{"compound": "In2Nb3S6", "space_group": "R32", "method": "r2SCAN+rVV10", "magnetic moment per atom [μ_B/atom]": 0.00}
{"compound": "Lu2Ni9AlH", "space_group": "Amm2", "method": "r2SCAN meta-GGA", "magnetic moment per atom [μ_B/atom]": 0.13}
{"compound": "La5Mn2Si2H10", "space_group": "I4/mmm", "method": "r2SCAN meta-GGA", "magnetic moment per atom [μ_B/atom]": 0.00}
{"compound": "MnFe2TcO6", "space_group": "R3", "method": "r2SCAN+U", "magnetic moment per atom [μ_B/atom]": 1.80}
{"compound": "Ba2CaSeO6", "space_group": "Fm-3m", "method": "DFT (PBE)", "magnetic moment per atom [μ_B/atom]": 0.00}
{"compound": "mercurous chloride (HgCl)", "space_group": "P2_1/c", "method": "r2SCAN+rVV10", "magnetic moment per atom [μ_B/atom]": 0.00}
{"compound": "LiNdO2", "space_group": "R-3m", "method": "r2SCAN meta-GGA", "remark": "4f moments left out", "magnetic moment per atom [μ_B/atom]": 0.00}
{"compound": "ReSeI", "space_group": "I-4m2", "method": "optB86b-vdW", "magnetic moment per atom [μ_B/atom]": 0.00}